Calculated properties

Calculations on BaIrGe3 in I4mm (r2SCAN structure) with LAK yield a mean Fermi velocity of 6.61 ×10⁵ m/s.

Calculations on the reaction H* + H* → H2(g) (recombinative desorption) at neighbouring atoms of two dimers in one row (Ge-H and Ge-H) on Si0.75Ge0.25(001) 2×1, H-covered, strained to Si, −1.0% (in-plane supercell area 2.36 nm²) with r2SCAN+rVV10 (remark: one random arrangement of the alloy) yield a H-H distance at the transition state (a bond that the reaction forms) of 0.78 Å, a Ge-H distance at the transition state (a bond that the reaction breaks, shorter of two) of 2.41 Å, a Ge-H distance at the transition state (a bond that the reaction breaks, longer of two) of 2.41 Å and a lower bound on the transition state's imaginary frequency of 168 cm-1.

With HSE06 on r2SCAN geometries, we obtain for an O atom (bonded to 2 In and 1 Ga; 2.77 Å from the defect) at an O vacancy (charge +2; the missing O was bonded to 2 In and 1 Ga; nearest metals In at 2.3 Å, In at 2.5 Å, Ga at 3.0 Å, In at 3.2 Å and Ga at 3.4 Å) in amorphous form of InGaZnO4 (remark: such values missed their lab check; a learned potential made the glass) a quadrupole coupling C_Q of ¹⁷O of 5.46 MHz.

With PW6B95-D3(BJ)//ωB97X-D3(BJ), we obtain for the gas-phase addition of H2O to CrO2Cl2 to form CrO(OH)2Cl2 (remark: not checked against measurements) a reaction enthalpy at 298 K of 83.5 kJ/mol.

Calculations on an O atom (in ClMoO2; bonded to Mo; accepting 2 H bonds from N; one of 2 alike) of the adsorbed product of the step N-H* + MoO2Cl2 → N-MoO2Cl* + HCl on NH/TiN(111) (1 ML, bulk-continuation N sites) (adsorption density 1.08 nm⁻²) with r2SCAN+rVV10 (remark: an idealized termination; the product may have lower forms) yield a bond length O-Mo of 1.71 Å, a shortest hydrogen-bond length from H to its acceptor (accepted from N) of 2.19 Å and a height above the adsorbate-free surface's top heavy atom of 2.5 Å.

With DFT-r2SCAN, we obtain for the face-centred cubic Ir(111) / S / face-centred cubic Ir(111) stack with S at 6.9 × 10¹⁴ cm⁻² (sequence given from the bottom, parallel close-packed rows, twinned leads) (remark: an idealized interface) a net Bader charge per area of the S of -2.0 e/nm².

With DFT-r2SCAN, we obtain for an O vacancy with added 2 H near the interface of amorphous Al2O3 on amorphous InGaZnO4 (0.7 Å into the amorphous InGaZnO4 from interface 2) (remark: one site in one model; not checked against measurements) a binding energy (positive if bound) relative to 2 free H atoms (charge 0 before and after) of 5.16 eV.

With HSE06+D3(BJ), we obtain for an O vacancy near the interface of amorphous SiO2 on monolayer MoS2 (1.8 Å into the amorphous SiO2 from interface 1, at a site bonded to 2 Si, Fermi level at the VBM of monolayer MoS2, against O2 molecules) (remark: one site in one model; includes a wider rearrangement of the stack; not converged with the cell's size; not checked against measurements) a formation energy (charge +2) of 4.70 eV.